| Crystal | Case | Functional | Greatest force pulling the AlBr back [eV/Å] | Rise of the AlBr at the greatest force [Å] | Angle of its flight from the normal (as the AlBr comes clear) [degrees] | Kinetic energy of its lateral motion (as the AlBr comes clear) [eV] | Kinetic energy of its rotation and vibration (as the AlBr comes clear) [eV] | Kinetic energy of the slab (as the AlBr comes clear) [eV] |
|---|---|---|---|---|---|---|---|---|
| initially bare Al(110), then modified (added Br: 4.4 per nm²) | recoil ejection of AlBr from the surface, kick along the outward normal to the group AlBr as a whole, which has 7 Al-Al bonds to the surface and whose Al lies 2.31 Å below the highest atom, 0.90 nm² cell at 0 K, one trajectory after a recoil of 3.15 eV | r2SCAN molecular dynamics | 1.32 | 1.04 | 11 | 0.00 | 0.02 | 0.31 |